DFT results

TaNbW<sub>2</sub>S<sub>8</sub> (Pmm2) by rev-vdW-DF2 (remark: doubtful: it includes the strain energy of another functional's geometry) → formation energy -1.07 eV per atom
MoSiC<sub>2</sub> (P3m1), substitutional N impurity at the C site (next to 4 Mo), 1/16 substitution by revPBE → density of states within about 0.4 eV of the Fermi level 0.363 states/eV per atom
Li<sub>2</sub>ZnSnSe<sub>4</sub> (I-4), substitutional Bi impurity at the Zn site, 1/4 substitution by PBE → substitution energy 2.04 eV
(111) CaF2-type PtAl<sub>2</sub> surface, 6.8 Å thick by PBEsol+SOC (remark: doubtful: it includes the strain energy of another functional's geometry) → surface energy 1.33 J/m²